Simulation summary

## perovskite GdScO3(001) covered by fcc Au(110)
r2SCAN+rVV10 results
shortest interfacial contact distance: 2.16 Å
interface dipole Δ: 0.316 eV

## rhombohedral CuAlO2(01-12) covered by fcc Pt(110)
r2SCAN+rVV10 results
shortest interfacial contact distance: 2.17 Å
interface dipole Δ: 1.08 eV

## Im-3m W(100) on Pmc21 AlGaN2(010) [wurtzite (10-10)]
r2SCAN+rVV10 results
shortest interfacial contact distance: 2.04 Å
interface dipole Δ: -0.201 eV

## cubic C(111) covered by c-BN(110), lattice match 3
r2SCAN+rVV10 results
shortest interfacial contact distance: 1.44 Å